| compound | symmetry | system | method | remark | defect formation energy [eV] |
|---|---|---|---|---|---|
| NaTl-type GaLi | - | neutral Ga-site vacancy (V_Ga), 32-atom host supercell, Li-rich regime | DFT-r2SCAN | doubtful | 0.03 |
| Mo₃WS₆Se₂ | Cm | neutral Mo-site vacancy (V_Mo) (site 1 of 3), relative to the pure elements, supercell of 24 atoms | SevenNet-0 (machine-learned potential) | doubtful: it includes the strain energy of another functional's geometry | 4.80 |
| NbS2 | P63/mmc | neutral N interstitial, 24-atom cell, Nb-rich | PBE+D3(BJ) | - | 1.30 |
| MoSi₂C₃ | P3m1 | neutral Mo-site vacancy (V_Mo) (site 1 of 2), relative to the pure elements, supercell of 48 atoms | DFT-PBE | - | 3.40 |
| Ga₆P₂As₃Sb | P3m1 | neutral P-on-Ga antisite defect (P_Ga) (site 5 of 6), relative to the pure elements, supercell of 36 atoms | MACE-MPA-0 (machine-learned potential) | - | 2.11 |
| InSc₂La₃N₆ | P3m1 | neutral N-site vacancy (V_N) (site 6 of 6), relative to the pure elements, supercell of 36 atoms | MACE-MPA-0 (machine-learned potential) | - | 1.76 |
| tetragonal Zn₂BaAs₂ | - | neutral Zn-site vacancy (V_Zn), relative to the pure elements, supercell of 25 atoms | PET-OMat-S (machine-learned potential) | - | 1.24 |
| PtSSe | P2₁/m | neutral S-site vacancy (V_S), relative to the pure elements, supercell of 24 atoms | PBE+D3(BJ) | - | 1.94 |
| WTaSe₄ | P6̄m2 | neutral W-site vacancy (V_W), relative to the pure elements, supercell of 24 atoms | DFT-r2SCAN | doubtful: it includes the strain energy of another functional's geometry | 4.57 |
| Sc₅YN₆ | P3̄m1 | neutral N-site vacancy (V_N) (site 2 of 3), relative to the pure elements, supercell of 36 atoms | DFT-PBEsol | - | 3.24 |
| Sn₃Si₃N₈ | Pm | neutral Si-on-Sn antisite defect (Si_Sn) (site 2 of 3), relative to the pure elements, supercell of 28 atoms | LAK | doubtful: it includes the strain energy of another functional's geometry | -4.02 |
| TiHfSe₄ | P3̄m1 | neutral Ti-site vacancy (V_Ti), relative to the pure elements, supercell of 24 atoms | PET-OMat-S (machine-learned potential) | doubtful: it includes the strain energy of another functional's geometry | 5.60 |